Crystal  Functional  Energy from the start [eV]
Si: silicon with 1 B and 1 F added, and 3 Si removed, in charge state −1, structure 28bc4c  Ours   (PBEsol)  -0.47